BaZr(BO3)2 (space group R-3) was studied in PBE, where its net magnetic moment equals 0.00 μB/atom.
Within r2SCAN, ScPdAs (space group No. 216) is found to have a net magnetic moment of 0.00 μB/atom.
BaSrPtH6 (space group No. 54) was studied in r2SCAN, where its net magnetic moment equals 0.00 μB/atom.
Within r2SCAN, Ho2HgO4 (space group No. 12) (remark: 4f moments left out) is found to have a net magnetic moment of 0.00 μB/atom.
CsSc(SH)4 (space group C2/m) was studied in r²SCAN+rVV10, where its net magnetic moment equals 0.00 μB/atom.
AuUSe (space group No. 139) was studied in PBE, where its net magnetic moment equals 1.01 μB/atom.
cesium tetrachlorochromate(II) (Cs2CrCl4) (space group No. 109) was studied in PBE, where its net magnetic moment equals 0.57 μB/atom.
Ni2VO4 (space group No. 227) was studied in r2SCAN, where its net magnetic moment equals 0.43 μB/atom.